DFT results

Within r2SCAN+rVV10, polar orthorhombic (Pca21) ZrO2 with Ca on 3.12% of the cation sites and compensating vacancies on 1.56% of the O sites ((001) film at -2% biaxial strain, one quasi-random Zr31CaO63 cell, uniform polarization reversal with the polar and spacer layers swapping roles) (remark: this method missed its lab check; real films switch at far lower fields) is found to have an intrinsic E<sub>c</sub> from the steepest slope of the path (forward) of 8.7 MV/cm and an intrinsic coercive field for backward switching, from the steepest slope of the energy path of 7.2 MV/cm.
Within r2SCAN+rVV10//rev-vdW-DF2, atomic H adsorbed on Mo(110) precovered with 1.7 PhEt per nm² (1.75 nm² cell, PhEt: ethylbenzene) (remark: the same calculation in rev-vdW-DF2 missed its lab check on clean surfaces; the search may have missed a lower arrangement of the layer) is found to have a ΔE<sub>f</sub> (vs. H<sub>2</sub>(g)) of -0.81 eV.
Within rev-vdW-DF2//r2SCAN+rVV10, the etch step *Ga + *OH + HI(g) → *Ga-I + H2O(g) (HI turning OH into H2O) on GaN(10-10), with one OH on each top Ga and one H on each top N (0.99 nm² cell) (remark: not checked against measurements; a higher saddle may lie on the way; no saddle was found) is found to have an activation barrier with respect to the path's initial configuration of 0.30 eV and an effective activation energy E<sub>a</sub>,eff (largest rise from any state to any subsequent state, desorption included) of 0.30 eV.
Within rev-vdW-DF2, the reaction CH3NH2* → CH2NH2* + H* on Si-terminated NbSi2(10-12) (remark: this method missed its lab check) is found to have an energy of the activated complex relative to the reactant in the gas phase of 0.26 eV.
Tungsten incorporated on the vanadium sublattice in VN (space group No. 187) was studied in RPBE on r2SCAN geometries (remark: not checked against measurements), where its solution energy of W relative to bulk W and bulk V equals 1.19 eV.
a single Ni dopant replacing a host atom 3.0 Å under the Ru(10-10) surface was studied in rev-vdW-DF2, where its h_Ni above the clean-surface top atomic plane equals -3.03 Å, its displacement Δr of Ni from its nominal lattice site equals 0.03 Å, its r(Ni–nearest Ru) equals 2.64 Å, its Bader charge on Ni equals 0.03 e and its maximum relaxation distance of any host atom equals 0.03 Å.
Pt on In's site in zinc-blende InAs (space group F-43m) was studied in r2SCAN+rVV10, where its nearest-neighbour Pt–As distance, charge state +1 equals 2.41 Å, its Δr(Pt) from the lattice site, q = +1 equals 0.13 Å, its nearest-neighbour Pt–As distance, charge state 0 equals 2.43 Å and its Δr(Pt) from the lattice site, q = 0 equals 0.08 Å.
Within LAK on r2SCAN geometries, an O atom (bonded to 3 Ga; 3.08 Å from the defect) at interstitial H (charge -1; as H on metal; nearest metals Ga at 1.6 Å, Ga at 2.4 Å, Ga at 2.9 Å, Ga at 3.0 Å and Zn at 3.1 Å) in a-Ga-Zn-O (cation ratio Ga:Zn = 5:1) (remark: such values missed their lab check; a learned potential made the glass; usually not the lowest form at this charge) is found to have a ¹⁷O quadrupole coupling C_Q (eQV_zz/h) of 3.24 MHz.
Within rev-vdW-DF2, CH<sub>2</sub>* on Al/Ni-terminated NiAl(110) is found to have a net Bader charge of the adsorbate of -0.95 e, a ΔWF on adsorption, 0.94 nm² per adsorbate of -0.18 eV and a highest harmonic vibrational frequency of the adsorbate of 2980 cm-1.
the gas-phase dissociation iPrCpH⁺ → C8H11 (SMILES C[C](C)C1=CC=CC1) + H⁺ (parent molecule: 1-isopropylcyclopentadiene) was studied in ωB97M-V//ωB97X-D3(BJ) (remark: not checked against measurements), where its dissociation energy at 0 K equals 8.94 eV.
the gas-phase reaction SiMe3(NEt2) + H2O → SiMe3(OH) + HNEt2 was studied in transition-state theory on r2SCAN-D4//PBE0-D3(BJ) (remark: not checked against measurements; the barrier from the reactants' complex may be much higher), where its log10(k<sub>obs</sub>/s⁻¹) under pseudo-first-order conditions, 100 Pa co-reactant, 200 °C equals -6.9, its log10(k<sub>obs</sub>/s⁻¹) under pseudo-first-order conditions, 100 Pa co-reactant, 300 °C equals -5.3 and its log10(k<sub>obs</sub>/s⁻¹) under pseudo-first-order conditions, 100 Pa co-reactant, 400 °C equals -4.3.
Within ωB97M-V//ωB97X-D3(BJ), gaseous MnCl2⁻ (anion of: manganese dichloride) is found to have a 2S+1 (ground state) of 5.
Within r2SCAN+rVV10//rev-vdW-DF2, the elementary step CH<sub>3</sub>N* + * → CH<sub>2</sub>N* + H* on RuAl(100) with Al termination (remark: the same calculation in rev-vdW-DF2 missed its lab check) is found to have an energy barrier for the surface reaction from the adsorbed initial state of 0.72 eV.
Within HISS + one-dimensional multiphonon theory with HSE06 coupling, S on O's site in MgO (space group Fm-3m) (net spin 1 μB at charge +1 and 0 μB at charge 0) (remark: the carrier changes its orbital on the way; from an extrapolated curve; such values missed their lab check badly, and real capture can be far faster) is found to have a direct MPE hole capture cross section at 300 K (initial charge 0) of 1.6e-14 cm².
Within r2SCAN-D4/SMD//B3LYP-D4, the aqueous cleavage of the Ge-H bond of GeH3-H by OH⁻ (3 further explicit waters, etchant at 1 mol/L, associative path) (remark: this method missed its lab check; in ωB97M-V/SMD it lies below a neighboring minimum, so is no barrier from that side) is found to have a Gibbs free energy change at 25 °C from the separated reactants to transition state 1 (Ge-O bond-forming step) of 104.6 kJ mol⁻¹.
Within r2SCAN+rVV10, the reaction [C4H7O]* + Mo(cht)(CO)3 → [C4H7O]Mo(cht)(CO)2* + CO (Mo(cht)(CO)3 = tricarbonyl(cycloheptatriene)molybdenum) at a full inhibitor layer of butanal (bound by butanal → C4H7O* + ½ H2; 5.6 per nm²) on bare TiN(100) surface (supercell area of 1.78 nm²) (remark: not checked against measurements; a spectator ligand has slipped on or left its metal; its electronic state is in doubt) is found to have a reaction barrier from the adsorbed state of 3.01 eV.
Within r²SCAN, Co on N's site in TiAlN2 (space group I41/amd) (an ordered alloy) is found to have a Bader charge on Co of -2.01 e, a Co magnetic moment of 0.0 μB, a defect relaxation volume of 10.5 Å3, a minimum Co-Ti distance of 2.04 Å and a minimum Co-Al distance of 2.24 Å.
Within r²SCAN, interstitial Cl in non-crystalline In-Ga oxide of metal ratio In:Ga = 1:1 (site that at charge -1 holds Cl as chloride bridging one Ga cation at 2.52 Å and two In cations at 2.70 and 2.80 Å, Fermi energy at the conduction band bottom, half of one Cl<sub>2</sub> molecule as reference) (remark: a learned potential made the glass; not checked against measurements; one site in one model) is found to have a formation energy in charge state -1 of 0.33 eV.
Within ωB97M-V/SMD//B3LYP-D4, the third transition state in the aqueous cleavage of the Si-O bond of Si(OSiH3)F2-OSiH3 (a cluster model of SiO2) by F⁻ with NH4⁺ (3 further explicit waters, etchant at 1 mol/L, its parts already together, associative path; at this point: 3 H transfers) is found to have a Si-O WBO (bond to leaving group) of 0.52, an IAO net charge q(Si) of the central atom of 1.91 e and a charge of the departing O atom in the intrinsic atomic orbital basis of -1.01 e.
An In atom (bonded to 6 O; 3.63 Å from the defect) at interstitial H (charge -1; as a hydroxyl; nearest metals Ga at 2.7 Å, In at 2.7 Å, In at 2.8 Å, In at 2.9 Å and In at 3.1 Å) in a-In–Ga–Zn–O with cation ratio In:Ga:Zn = 2:2:1 was studied in LAK on r2SCAN geometries (remark: such values missed their lab check, which had only other elements; a learned potential made the glass; metals trap two of the electrons, and in HSE06 such forms are almost never as stable as charge +1), where its ¹¹⁵In NQCC (C_Q) equals -158 MHz.
the aqueous oxidation of the Si-Si bond of SiF-Si at a corner of a ten-atom cage cut from silicon and capped with H, as on a (111) face (a cluster model of silicon) by peracetic acid (3 further explicit waters, etchant at 1 mol/L, multistep oxidation) was studied in r2SCAN-D4/SMD//B3LYP-D4 (remark: this method missed its lab check), where its free energy of the pre-reaction complex with respect to the isolated reactants at 25 °C equals 22.5 kJ mol⁻¹, its free energy ΔG of the reaction intermediate referenced to infinitely separated reactants (adduct, 25 °C) equals 62.8 kJ mol⁻¹, its second transition-state free energy at 25 °C for silicon–oxygen bond formation with hydrogen transfer and cleavage of the Si–Si and O–O bonds, referenced to infinitely separated reactants equals 46.2 kJ mol⁻¹ and its relative Gibbs energy of the post-reaction complex (25 °C, separated reactants as zero) equals -460.5 kJ mol⁻¹.
Al(N(CH3)3) adsorbed on Rh(111) precovered with 11.9 AlF per nm² (A = 1.01 nm²) was studied in rev-vdW-DF2 (remark: the layer rearranges into a higher form than its reference, and a lower one may exist; the search may have missed a lower arrangement of the layer), where its closest Al(ads)–Rh(surf) contact equals 2.60 Å, its intramolecular Al–N bond length of the adsorbed species equals 2.47 Å and its intramolecular C–N bond length of the adsorbed species equals 1.48 Å.
the reactant complex of the gas-phase reaction Hf(CH3O)3Cp + Si(O)(OSiH3)2 → Hf(OSi(OCH3)(OSiH3)2)(CH3O)2Cp (singlet; second reactant: a molecular model of a silanone, which is an Si=O; surface modeled: silica) was studied in ωB97X-D3(BJ), where its scissile Hf–O bond distance equals 2.20 Å, its Mayer bond order (MBO) of the Hf–O bond cleaved during the reaction equals 0.39, its Hf-O internuclear distance for the bond formed in going from reactants to products equals 4.32 Å, its Mayer bond index of the Hf-O bond that the reaction creates equals 0.00, its Si-O internuclear distance for the bond formed in going from reactants to products equals 1.72 Å and its Mayer bond index of the Si-O bond that the reaction creates equals 0.81.
the gas-phase dissociative electron attachment e⁻ + Hf(NMe2)(OH)3 → Hf(OH)3⁻ + NMe2 was studied in ωB97M-V//ωB97X-D3(BJ) (remark: not checked against measurements), where its thermodynamic energy threshold E<sub>thr</sub> at 0 K equals 3.53 eV.